At the level of a mean-field microkinetic model on r²SCAN+rVV10//rev-vdW-DF2 (worse than guessing on published processes), thermal-mode ALD of Ti5Si3, step 1 TiI4, step 2 SiHCl3, step 3 H2, on the Ti5Si3(0001) growth surface with both Si and Ti in the terminating layer (doses: 10 Pa for 2 s then 100 Pa for 10 s then 100 Pa for 10 s, with 5 s purges) (remark: this model missed its lab check; some by-products' volatility is assumed; no growth of Ti5Si3; that may be false, as this functional puts deposition too far uphill) shows a net growth per cycle of silicon at a deposition temperature of 200 °C of 0.00 atoms/nm², a net growth per cycle of titanium at a deposition temperature of 200 °C of 0.00 atoms/nm², a net growth per cycle of silicon at a deposition temperature of 300 °C of -0.084 atoms/nm² and a net growth per cycle of titanium at a deposition temperature of 300 °C of -0.14 atoms/nm².